LDA gives TiSnSe₄ (P2/m) a bulk modulus of 41 GPa.
GGA-PBEsol gives Hg₂SSe (P3m1) a bulk modulus of 55 GPa.
PET-OMAD-S (machine-learned potential) gives Sc₄AlN₅ (C2/m) a bulk modulus of 209 GPa.
GFN1-xTB (tight binding) predicts that zinc-blende gallium nitride (F4̄3m) has a bulk modulus of 98 GPa. In the lab, GaN (P63mc) shows a bulk modulus of 204 GPa (300 K).
GGA-PBE gives Ti₃CN₂ (P3̄m1) a bulk modulus of 268 GPa.
MACE-MPA-0 (machine-learned potential) predicts that LaY₅Nb₂O₁₄ (C2/m) has a bulk modulus of 133 GPa.
PET-OMAD-S (machine-learned potential) predicts that Ta4NbVN6 (P-6) has a bulk modulus of 288 GPa.
PET-OMat-S+D3(BJ) (machine-learned potential) predicts that Bi₂BrI₅ (Cm) has a bulk modulus of 10 GPa.
SevenNet-l3i5 (machine-learned potential) gives Cs₃KBr₄ (Im3̄m) a bulk modulus of 14 GPa.
MACE-MPA-0 (machine-learned potential) gives Ni₂GeSi (Pmc2₁) a bulk modulus of 148 GPa.
MACE-MPA-0 (machine-learned potential) predicts that HfGe₂SiO₈ (Cmmm) has a bulk modulus of 223 GPa.
r²SCAN gives rock-salt lead sulfide a bulk modulus of 57 GPa. Experimentally, it has a bulk modulus of 62 GPa (298 K, adiabatic).